Compound  Symmetry  Case  Theory  Remark  Result
orthorhombic NaNpCO5  Pmn21  neutral O monovacancy (site 3 of 4), 32 atoms per supercell  HSE06 hybrid DFT  -  theoretical E_LUMO − E_HOMO 1.201 eV; net magnetic moment of the simulation cell (spin only) 10 μB; maximum site-projected spin moment 2.647 μB
trigonal CsNO2  P3121  -  optPBE-vdW  -  theoretical E_LUMO − E_HOMO 2.406 eV
Sn4SeTe3  Cmmm  Br substituting for Se, 1 in 4  r2SCAN meta-GGA  -  theoretical E_LUMO − E_HOMO 0.000 eV
Ga6NP3As2  Pm  neutral Ga-on-P antisite (site 3 of 3), 24-atom cell  r2SCAN meta-GGA  -  theoretical E_LUMO − E_HOMO 0.000 eV
TiSi2-type RuAl2  -  Li replacing Al, sublattice concentration 1/16  vdW-DF3-opt2  -  theoretical E_LUMO − E_HOMO 0.000 eV
bridgmanite (MgSiO3)  Pnma  W replacing Mg, sublattice concentration 1/8  mBEEF  -  theoretical E_LUMO − E_HOMO 2.074 eV
CuAu-ordered CuInS2  P-4m2  As substituting for S, 1 in 16  DFT-LDA  -  theoretical E_LUMO − E_HOMO 0.000 eV
monoclinic PbSnSSe  P2/m  neutral Se-on-Sn antisite (next to 4 S and 2 Se), 32 atoms per supercell  r²SCAN-L  -  theoretical E_LUMO − E_HOMO 0.000 eV
stannite Cu2ZnSiTe4  -  Pt replacing Zn, sublattice concentration 1/4  DFT (PBEsol)  -  theoretical E_LUMO − E_HOMO 0.000 eV
orthorhombic ordered Cd0.25Hg0.75S0.25Te0.75  Amm2  As replacing S, sublattice concentration 1/4  r2SCAN meta-GGA  -  theoretical E_LUMO − E_HOMO 0.000 eV
tetragonal ordered HgSe0.125Te0.875  P-42m  -  HSE06 hybrid DFT  -  theoretical E_LUMO − E_HOMO 0.047 eV
Sn3Sb4  P-43m  neutral Sn interstitial, 28-atom cell  r2SCAN meta-GGA  -  theoretical E_LUMO − E_HOMO 0.000 eV
monoclinic ordered Cd0.8Hg0.2S0.6Te0.4  Cm  Sb replacing Te (site 1 of 2), sublattice concentration 1/6  HSE06 hybrid DFT  -  theoretical E_LUMO − E_HOMO 0.000 eV
trigonal Ge2Si  P-3m1  P replacing Si (next to 3 Ge and 1 Si), sublattice concentration 1/12  DFT-LDA  -  theoretical E_LUMO − E_HOMO 0.000 eV
monoclinic CaGeTe2  Pm  B replacing Ge, sublattice concentration 1/8  PBEsol0  -  theoretical E_LUMO − E_HOMO 0.936 eV; net magnetic moment of the simulation cell (spin only) 1 μB; maximum site-projected spin moment 0.399 μB
tetragonal SrTiO3  -  Mo replacing Sr, sublattice concentration 1/8  HSE06 hybrid DFT  -  theoretical E_LUMO − E_HOMO 0.000 eV; net magnetic moment of the simulation cell (spin only) 4 μB
tetragonal Cu2CdGeTe4  I-42m  Mn replacing Cu, sublattice concentration 1/8  DFT (PBEsol)  doubtful: the moment doesn't fit the electron count, so bands are partly filled on this k-mesh  theoretical E_LUMO − E_HOMO 0.000 eV
monoclinic ordered Hg0.375Zn0.625S0.5Te0.5  Pm  -  HSE06 hybrid DFT  -  theoretical E_LUMO − E_HOMO 0.330 eV
CsKCdSn  Amm2  -  DFT (PBEsol)  -  theoretical E_LUMO − E_HOMO 0.113 eV
triclinic ordered GaAs0.75Sb0.25  P1  -  rMS-RPBEl  -  theoretical E_LUMO − E_HOMO 0.051 eV
trigonal BaFeS2O8  P-3  -  HSE06 hybrid DFT  -  theoretical E_LUMO − E_HOMO 3.917 eV; maximum site-projected spin moment 3.633 μB
monoclinic Zn3Ta2O8  C2/c  Cu replacing Zn (site 2 of 2), sublattice concentration 1/6  PBE0  -  theoretical E_LUMO − E_HOMO 4.185 eV; net magnetic moment of the simulation cell (spin only) 1 μB; maximum site-projected spin moment 0.787 μB
orthorhombic Ag4Hg2Ge2PS7  Imm2  dopants on nearby sites  HSE06 hybrid DFT  -  theoretical E_LUMO − E_HOMO 0.000 eV
tetragonal HgSe  P42/mnm  Li replacing Hg, sublattice concentration 1/16  MS1  -  theoretical E_LUMO − E_HOMO 0.000 eV
chalcopyrite ZnSiAs2  I-42d  Ir substituting for Si, 1 in 8  HSE06 hybrid DFT  -  theoretical E_LUMO − E_HOMO 0.000 eV
SrRu2O6  P-31m  Ni substituting for Ru, 1 in 6  DFT (PBEsol)  -  theoretical E_LUMO − E_HOMO 0.000 eV
NaCuZr2F11  P-1  -  HSE06 hybrid DFT  -  theoretical E_LUMO − E_HOMO 5.097 eV; maximum site-projected spin moment 0.850 μB
InGa4NAs4  Cm  neutral As-on-Ga antisite (site 4 of 4), 30-atom cell  DFT-LDA  -  theoretical E_LUMO − E_HOMO 0.000 eV
trigonal Ca2PbI6  P-31m  neutral interstitial H atom, 27 atoms per supercell  HSE06+D3(BJ)  -  theoretical E_LUMO − E_HOMO 1.968 eV; net magnetic moment of the simulation cell (spin only) 1 μB; maximum site-projected spin moment 0.250 μB
monoclinic ordered In2S1.5Se1.5  Cm  P replacing Se (site 2 of 3), sublattice concentration 1/9  HSE06 hybrid DFT  -  theoretical E_LUMO − E_HOMO 1.001 eV; net magnetic moment of the simulation cell (spin only) 1 μB; maximum site-projected spin moment 0.372 μB
tetragonal ordered Hg0.8Zn0.2Se  I-4m2  Ag replacing Zn, sublattice concentration 1/5  DFT (PBEsol)  -  theoretical E_LUMO − E_HOMO 0.000 eV
triclinic ordered InP0.5As0.5  P1  neutral P-on-As antisite (site 2 of 2), 32 atoms per supercell  optB88-vdW  -  theoretical E_LUMO − E_HOMO 0.096 eV